First-principles data

Task: estimate the SevenNet-0 (machine-learned potential) result for TiNbHf₂N₄ in Pmm2 (remark: without LO-TO splitting).
Answer: ω_max(Γ) 516 cm-1

Q: What does PBEsol give for CoIrMnGe in F4̄3m (at p = 6 GPa) (remark: without LO-TO splitting)?
A: The ω_max(Γ) is 263 cm-1.

Task: estimate the PBEsol result for Ca₂SiO₄ in C2/c (remark: without LO-TO splitting).
Answer: ω_max(Γ) 932 cm-1

Q: What does r²SCAN+D3(BJ) give for GaHgBr₄ in P1̄ (at p = 3 GPa) (remark: without LO-TO splitting)?
A: The ω_max(Γ) is 302 cm-1.